Calculations on TiNbMo14 (Cmmm, #65) (+3% uniaxial strain along [001], other dimensions held) with DFT (r2SCAN) yield a DOS within ~0.4 eV of E_F of 0.568 states/eV per atom and a tension-positive uniaxial stress of 10.94 GPa.
With PET-OMat-S (machine-learned potential), we obtain for Fe5Ga (P-3m1, #164) a bulk modulus B_0 of 132 GPa.